When BiTaLi<sub>6</sub>O<sub>8</sub> (space group No. 42) is calculated with HSE06 (remark: doubtful), the orientationally averaged effective hole mass (harmonic average) is 2.016 m0.

When a sheet of MoTe2 (space group P-6m2) (1 layer) is calculated with LDA, the orientationally averaged effective hole mass (harmonic average) is 0.700 m0.

When TaLi<sub>2</sub>O<sub>3</sub> (space group No. 12) is calculated with PBEsol (remark: doubtful: the gap is so narrow that the bands may be inverted), the orientationally averaged effective hole mass (harmonic average) is 1.450 m0.

When Hg<sub>2</sub>Zn<sub>2</sub>BeTe<sub>5</sub> (space group No. 1) is calculated with r2SCAN, the orientationally averaged effective hole mass (harmonic average) is 0.235 m0 and the excess enthalpy over a mechanical mixture of I-4 BeZn<sub>4</sub>Te<sub>5</sub> and I-4 BeHg<sub>4</sub>Te<sub>5</sub> is 4.808 meV/atom.

When Cs<sub>2</sub>TeCl<sub>4</sub>Br<sub>2</sub> (space group No. 139) is calculated with PBEsol, the orientationally averaged effective hole mass (harmonic average) is 1.460 m0, the Voigt–Reuss–Hill shear modulus is 6.17 GPa, the E<sub>Hill</sub> is 15.57 GPa, the stiffness matrix element C11 is 19.76 GPa and the stiffness matrix element C12 is 5.43 GPa.

We ran revTPSS on InSbSSe2 (space group P3m1) and found that its orientationally averaged effective hole mass (harmonic average) is 0.503 m0.

We ran PBEsol on Cd4Se3Te (space group Cm) and found that its orientationally averaged effective hole mass (harmonic average) is 0.137 m0.

We ran r²SCAN+D3(BJ) on a sheet of Bi<sub>3</sub>Sb<sub>3</sub>S<sub>4</sub>Te<sub>5</sub> (space group No. 1) (2L) (remark: doubtful) and found that its orientationally averaged effective hole mass (harmonic average) is 0.787 m0.

When a sheet of ZrBrCl (space group No. 11) (1-layer slab) is calculated with rVV10, the orientationally averaged effective hole mass (harmonic average) is 1.004 m0.

When a sheet of Zr<sub>3</sub>Hf<sub>2</sub>S<sub>7</sub>Se<sub>3</sub> (space group No. 8) (1-layer slab) is calculated with r²SCAN+D3(BJ), the orientationally averaged effective hole mass (harmonic average) is 0.245 m0.

When CdSr<sub>2</sub>O<sub>3</sub> (space group No. 71) is calculated with PBEsol (remark: doubtful), the orientationally averaged effective hole mass (harmonic average) is 1.085 m0.

When lithium aluminum disulfide (space group No. 122) is calculated with PBEsol, the orientationally averaged effective hole mass (harmonic average) is 0.701 m0.

We ran optPBE-vdW on a sheet of MoCu<sub>2</sub>Se<sub>4</sub> (space group No. 121) (1-layer slab) and found that its orientationally averaged effective hole mass (harmonic average) is 0.445 m0.

We ran PBEsol on SrSc2S3O (space group Cmc21) and found that its orientationally averaged effective hole mass (harmonic average) is 0.680 m0 and its excess enthalpy over a mechanical mixture of Cmcm SrSc<sub>2</sub>O<sub>4</sub> and Cmcm SrSc<sub>2</sub>S<sub>4</sub> is 73.56 meV/atom.

When BeAg2SnTe2S2 (space group C2) is calculated with BEEF-vdW, the orientationally averaged effective hole mass (harmonic average) is 0.210 m0 and the excess enthalpy over a mechanical mixture of I-4 BeAg<sub>2</sub>SnS<sub>4</sub> and I-4 BeAg<sub>2</sub>SnTe<sub>4</sub> is 26.24 meV/atom.

When Cd<sub>2</sub>Ag<sub>3</sub>CuI<sub>8</sub> (space group No. 5) is calculated with GFN1-xTB (tight binding), the orientationally averaged effective hole mass (harmonic average) is 0.896 m0 and the excess enthalpy over a mechanical mixture of I-42m Ag<sub>2</sub>CdI<sub>4</sub> and I-42m Cu<sub>2</sub>CdI<sub>4</sub> is -2.761 meV/atom.

We ran r2SCAN on Bi<sub>4</sub>Sc<sub>2</sub>Ba<sub>3</sub> (space group No. 12) and found that its orientationally averaged effective hole mass (harmonic average) is 0.586 m0, its Voigt–Reuss–Hill shear modulus is 13.08 GPa, its E<sub>Hill</sub> is 33.32 GPa, its Poisson's ratio (Hill) is 0.274 and its longitudinal acoustic velocity (polycrystalline average) is 2.601 km s⁻¹.

We ran PBEsol+D3(BJ) on AgLaCaTe<sub>3</sub> (space group No. 11) and found that its orientationally averaged effective hole mass (harmonic average) is 0.360 m0.

When Al<sub>4</sub>InN<sub>4</sub>Sb (space group No. 82) is calculated with PBEsol (remark: doubtful), the orientationally averaged effective hole mass (harmonic average) is 1.491 m0.

We ran r2SCAN on SnAg<sub>2</sub>BaTe<sub>3</sub>Se (space group No. 1) and found that its orientationally averaged effective hole mass (harmonic average) is 0.463 m0.

When Zn<sub>3</sub>CdSe<sub>2</sub>Te<sub>2</sub> (space group No. 156) is calculated with r²SCAN+D3(BJ)-ATM, the orientationally averaged effective hole mass (harmonic average) is 0.302 m0.

When AuCaBaO<sub>2</sub>Cl (space group No. 10) is calculated with AM05, the orientationally averaged effective hole mass (harmonic average) is 2.821 m0 and the excess enthalpy over a mechanical mixture of R-3m Ba<sub>2</sub>AuO<sub>2</sub>Cl and R-3m Ca<sub>2</sub>AuO<sub>2</sub>Cl is 31.25 meV/atom.

We ran r²SCAN+D3(BJ) on Ga<sub>6</sub>Te<sub>5</sub>Se (space group No. 8) and found that its orientationally averaged effective hole mass (harmonic average) is 0.381 m0.

When a sheet of rhodium tribromide (space group No. 12) (3L) is calculated with HISS (remark: doubtful), the orientationally averaged effective hole mass (harmonic average) is 2.283 m0.

We ran GFN1-xTB (tight binding) on B<sub>4</sub>P<sub>3</sub>As (space group No. 121) and found that its orientationally averaged effective hole mass (harmonic average) is 0.227 m0.

When YZnPS (space group R-3m) is calculated with LDA, the orientationally averaged effective hole mass (harmonic average) is 0.289 m0.

We ran SCAN+rVV10 on SrLi<sub>2</sub>Na<sub>2</sub>P<sub>2</sub> (space group No. 166) (remark: doubtful) and found that its orientationally averaged effective hole mass (harmonic average) is 0.484 m0.

When HfP<sub>2</sub>O<sub>6</sub>ClF (space group No. 156) is calculated with HSE12s, the orientationally averaged effective hole mass (harmonic average) is 2.830 m0.

When rubidium trichlorostannate (space group No. 11) is calculated with r2SCAN (remark: doubtful), the orientationally averaged effective hole mass (harmonic average) is 1.138 m0.

When Sc<sub>4</sub>SbAs<sub>3</sub>O<sub>12</sub> (space group No. 160) is calculated with PBEsol, the orientationally averaged effective hole mass (harmonic average) is 1.791 m0, the Voigt–Reuss–Hill shear modulus is 31.62 GPa, the E<sub>Hill</sub> is 84.81 GPa, the stiffness matrix element C11 is 181.0 GPa, the stiffness matrix element C12 is 102.8 GPa and the stiffness matrix element C13 is 51.94 GPa.

We ran PBEsol on Bi<sub>3</sub>ScSe<sub>6</sub> (space group No. 11) and found that its orientationally averaged effective hole mass (harmonic average) is 0.861 m0, its Voigt–Reuss–Hill shear modulus is 12.99 GPa, its E<sub>Hill</sub> is 35.21 GPa, its Poisson's ratio (Hill) is 0.355 and its longitudinal acoustic velocity (polycrystalline average) is 2.853 km s⁻¹.

When Rb2Na2Pb4SbAs3 (space group Cm) is calculated with PBEsol (remark: doubtful: the gap is so narrow that the bands may be inverted), the orientationally averaged effective hole mass (harmonic average) is 0.397 m0.